Calculated properties

## W2AuAl (space group I4/mmm)
MACE-MPA-0 (machine-learned potential) results
remark: without LO-TO splitting
ω_max(Γ): 217 1/cm

## Fe2Mn (space group P-3m1)
MEAM (force field) results
G_VRH: 77.25 GPa
E_Hill: 197.3 GPa
single-crystal elastic constant C11: 259.5 GPa
single-crystal elastic constant C12: 79.31 GPa
single-crystal elastic constant C13: 83.79 GPa
single-crystal elastic constant C33: 318.9 GPa